With r²SCAN+rVV10, we obtain for LaGeTeO6 [P312, no. 149] a theoretical bandgap energy of 0.00 eV.
With DFT (LDA), we obtain for C2H4N2O2 [P21/c] a theoretical bandgap energy of 3.48 eV.